Computed values

Formula	Symmetry	Case	Method	Mean Si–N distance (defect Si to 3 N neighbours) [angstrom]
wurtzite AlN	P63mc	Si on Al's site next to Y on Al's site, charge -1, C1 symmetry	RPBE at r2SCAN's lattice	1.836